In2Al3GaSe4S2, freestanding sheet / PBE+D3(BJ) (remark: doubtful) / E_vac − E_CBM: 3.8 eV
TiNb2CN2 (space group Imm2), (010) surface, 8.7 Å film / GGA-PBEsol / DOS near EF (about ±0.2 eV): 0.462 states/eV per atom
NbWS4 (space group Pm), sheet, 1 layer / PBE+D3(BJ) / formation energy: -0.9 eV per atom
InGaN2 (space group Cm), neutral N interstitial, 36-atom cell, from the pure elements / PET-OMat-S (machine-learned potential) / formation energy: 3.1 eV
Ca3BN3 (space group P4/mmm), Si substitutional on N (next to 1 B), substituted fraction x = 1/12 / PBE0 (remark: doubtful: the k-mesh, or the interpolation on it, may be too coarse) / net spin magnetic moment per cell: 0.000 Bohr magnetons / maximum site-projected spin moment: 0.000 Bohr magnetons
HfTaC2 (space group R-3m), neutral Ta vacancy, 28-atom cell / GGA-PBE / mean outward relaxation of the nearest neighbours around the defect: 0.098 Å / maximum host-atom displacement: 0.107 Å
RuNi (space group R-3m) / GGA-PBEsol / average volume per atom: 12 A^3/atom
WZ AlAs(11-20) surface, t_film = 4.0 Å / GGA-PBEsol (remark: doubtful: it includes the strain energy of another functional's geometry) / surface energy σ: 0.6 J m⁻²